{"formula": "Al3Pd2", "sg": "P-3m1", "case": "D513 structure, in tension along [0001], other stresses relaxed", "xc": "r2SCAN", "bond distance r_Pd–Al (bond with the largest elongation, ε_tensile = 12.5%) [Å]": 3.087, "bond distance r_Pd–Al (bond with the largest elongation, ε_tensile = 15%) [Å]": 3.193, "bond distance r_Pd–Al (bond with the largest elongation, ε_tensile = 17.5%) [Å]": 3.302, "bond distance r_Pd–Al (bond with the largest elongation, ε_tensile = 20%) [Å]": 3.416, "bond distance r_Pd–Al (bond with the largest elongation, ε_tensile = 22.5%) [Å]": 3.550}